DFT results

t-phase ZrO2 (P42/nmc) with 12.5% Gd (cation-site basis) and 3.12% compensating O vacancies (O-site basis) (coherent with the (111) plane of the polar phase at 0% biaxial strain, in its own most stable orientation, one SQS supercell (Zr28Gd4O62)) was studied in LDA (remark: not checked against measurements; the tetragonal cell is distorted, and is tetragonal only on average), where its ε∞ (mean) equals 5.40.
vacancy-compensated Cr-doped HfO2 (monoclinic, P21/c) with 12.5% Cr on cation sites and 3.12% vacancies on O sites (unstressed, disorder represented by a single Hf28Cr4O62 quasirandom cell) was studied in LDA (remark: not checked against measurements; the gap is narrow, which makes responses unsure), where its ε∞ (mean) equals 5.41.
Within PBEsol, silicon-doped tetragonal-phase ZrO2 (P42/nmc), doping level 9.38% of cation sites (unstressed, disorder represented by a single Zr29Si3O64 quasirandom cell) (remark: not checked against measurements; the tetragonal cell is distorted, and is tetragonal only on average; the cell is held, and may deform if free) is found to have an ε∞ (mean) of 5.36.
Within HSE06, monoclinic HfO2 (P21/c) alloyed with Gd and Ta at 6.25% and 6.25% of the metal sites, respectively (unstressed, disorder represented by a single Hf28Gd2Ta2O64 quasirandom cell) (remark: not checked against measurements) is found to have an ε∞ (mean) of 4.30.
P42/nmc-phase ZrO2 with 3.12% Ga and 3.12% Sc cation substitution, compensated by vacancies on 1.56% of the O sites (unstressed, disorder represented by a single Zr30GaScO63 quasirandom cell) was studied in r²SCAN (remark: not checked against measurements), where its ε∞ (mean) equals 5.02.
vacancy-compensated Ni-doped ZrO2 (monoclinic, P21/c) with 6.25% Ni on cation sites and 3.12% vacancies on O sites (unstressed, disorder represented by a single Zr30Ni2O62 quasirandom cell) was studied in HSE06 (remark: not checked against measurements), where its ε∞ (mean) equals 4.44.
Ta- and N-doped o-HfO2 (Pca2₁), Ta on 12.5% of cation sites and N on 6.25% of anion sites (unstressed, disorder represented by a single Hf28Ta4O60N4 quasirandom cell) was studied in LDA (remark: not checked against measurements), where its ε∞ (mean) equals 5.56.
polar orthorhombic (Pca21) Hf0.5Zr0.5O2 with Cr on 6.25% of the cation sites and compensating vacancies on 1.56% of the O sites (stress-free, one quasi-random Hf15Zr15Cr2O63 cell) was studied in r2SCAN+rVV10 (remark: not checked against measurements), where its ε∞ (mean) equals 4.93.
cerium-doped tetragonal-phase Hf0.5Zr0.5O2 (P42/nmc), doping level 6.25% of cation sites (coherent with the (111) plane of the polar phase at 0% biaxial strain, in its own most stable orientation, one SQS supercell (Hf15Zr15Ce2O64)) was studied in r2SCAN+rVV10 (remark: not checked against measurements), where its ε∞ (mean) equals 5.07.
Within LDA, tetragonal (P42/nmc) Hf0.5Zr0.5O2 with C on 3.12% of the cation sites (stress-free, one quasi-random Zr16Hf15CO64 cell) (remark: not checked against measurements) is found to have an ε∞ (mean) of 5.31.
oxygen-deficient tetragonal Hf0.25Zr0.75O2 (P42/nmc), 6.25% of O sites vacant with no charge compensation (unstressed, disorder represented by a single Zr24Hf8O60 quasirandom cell) was studied in HSE06 (remark: not checked against measurements), where its ε∞ (mean) equals 5.47.
Within r2SCAN+rVV10, monoclinic (P21/c) ZrO2 with Sm on 6.25% of the cation sites and compensating vacancies on 1.56% of the O sites (stress-free, one quasi-random Zr30Sm2O63 cell) (remark: not checked against measurements) is found to have an ε∞ (mean) of 4.80.
monoclinic (P21/c) Hf0.5Zr0.5O2 with Al on 3.12% and Y on 3.12% of cation sites and compensating vacancies on 1.56% of O sites (unstressed, disorder represented by a single Hf15Zr15AlYO63 quasirandom cell) was studied in r2SCAN+rVV10 (remark: not checked against measurements), where its ε∞ (mean) equals 4.66.
Within r2SCAN+rVV10, oxygen-deficient tetragonal ZrO2 (P42/nmc), 3.12% of O sites vacant with no charge compensation (Zr32O62 supercell, zero stress) (remark: not checked against measurements) is found to have an ε∞ (mean) of 5.58.
Within LDA, 12.5% Si-substituted monoclinic ZrO2, P21/c, with dopant layers occupying successive neighbouring cation planes perpendicular to c of the polar phase (Zr28Si4O64 supercell, zero stress) (remark: not checked against measurements; the monoclinic phase is strongly distorted) is found to have an ε∞ (mean) of 5.09.
(Ba, Nb)-codoped t-HfO2 (P42/nmc) with dopants on 3.12% and 6.25% of cation sites, respectively (unstressed, disorder represented by a single Hf29Nb2BaO64 quasirandom cell) was studied in PBEsol (remark: not checked against measurements; the tetragonal cell is distorted, and is tetragonal only on average), where its ε∞ (mean) equals 5.29.